crystal  system  functional  remark  result
gas-phase reaction GaCl2(NH2) → GaCl2 + NH2  -  r²SCAN-D4//PBE0-D3(BJ)  not checked against measurements  ΔH_diss(298 K) of the bond 341.0 kJ mol⁻¹
the gas-phase reaction AsCl2(NMe2) → AsCl2 + NMe2  -  ωB97M-V//PBE0-D3(BJ)  not checked against measurements  ΔH_diss(298 K) of the bond 248.2 kJ mol⁻¹; Gibbs free energy of reaction at 298 K and 1 bar 194 kJ mol⁻¹; Gibbs free energy of reaction at 500 K and 1 bar 156 kJ mol⁻¹; Gibbs free energy of reaction at 700 K and 1 bar 120 kJ mol⁻¹
gas-phase reaction Hf(CF3)(NMe2)3 → Hf(NMe2)3 + CF3  -  ωB97M(2)//PBE0-D3(BJ)  not checked against measurements  ΔH_diss(298 K) of the bond 365.8 kJ mol⁻¹
the gas-phase reaction SnMe3(NC4H8) → SnMe3 + NC4H8  NC4H8: pyrrolidino  ωB97M(2)//PBE0-D3(BJ)  not checked against measurements  ΔH_diss(298 K) of the bond 270.7 kJ mol⁻¹
the gas-phase reaction PMe2(hmds) → PMe2 + hmds  hmds: bis(trimethylsilyl)amido  r²SCAN-D4//PBE0-D3(BJ)  not checked against measurements  ΔH_diss(298 K) of the bond 306.2 kJ mol⁻¹
gas-phase reaction TiCl3(NMe2) → TiCl3 + NMe2  -  ωB97M(2)//PBE0-D3(BJ)  not checked against measurements  ΔH_diss(298 K) of the bond 316.2 kJ mol⁻¹
gas-phase reaction MoI2 → MoI + I  -  ωB97M-V//PBE0-D3(BJ)  -  ΔH_diss(298 K) of the bond 235.0 kJ mol⁻¹; Gibbs free energy of reaction at 298 K and 1 bar 202 kJ mol⁻¹; Gibbs free energy of reaction at 500 K and 1 bar 179 kJ mol⁻¹; Gibbs free energy of reaction at 700 K and 1 bar 156 kJ mol⁻¹
the gas-phase reaction Rh(acac)(cod) → Rh(cod) + acac  acac: acetylacetonato, cod: 1,5-cyclooctadiene  ωB97M-V//PBE0-D3(BJ)  not checked against measurements  ΔH_diss(298 K) of the bond 417.1 kJ mol⁻¹; Gibbs free energy of reaction at 298 K and 1 bar 349 kJ mol⁻¹; Gibbs free energy of reaction at 500 K and 1 bar 302 kJ mol⁻¹; Gibbs free energy of reaction at 700 K and 1 bar 254 kJ mol⁻¹
gas-phase reaction CoCl → Co + Cl  -  r²SCAN-D4//PBE0-D3(BJ)  -  ΔH_diss(298 K) of the bond 381.0 kJ mol⁻¹
the gas-phase reaction PtCl2(tmeda) → PtCl(tmeda) + Cl  tmeda: tetramethylethylenediamine  r²SCAN-D4//PBE0-D3(BJ)  not checked against measurements  ΔH_diss(298 K) of the bond 394.1 kJ mol⁻¹
the gas-phase reaction Sc(OMe)3 → Sc(OMe)2 + OMe  -  ωB97M-V//PBE0-D3(BJ)  not checked against measurements  ΔH_diss(298 K) of the bond 468.3 kJ mol⁻¹; Gibbs free energy of reaction at 298 K and 1 bar 425 kJ mol⁻¹; Gibbs free energy of reaction at 500 K and 1 bar 392 kJ mol⁻¹; Gibbs free energy of reaction at 700 K and 1 bar 360 kJ mol⁻¹
the gas-phase reaction Cu(Me-amd)2 → Cu(Me-amd) + Me-amd  Me-amd: N,N'-dimethylacetamidinato  ωB97M-V//PBE0-D3(BJ)  not checked against measurements  ΔH_diss(298 K) of the bond 266.7 kJ mol⁻¹; Gibbs free energy of reaction at 298 K and 1 bar 216 kJ mol⁻¹; Gibbs free energy of reaction at 500 K and 1 bar 177 kJ mol⁻¹; Gibbs free energy of reaction at 700 K and 1 bar 137 kJ mol⁻¹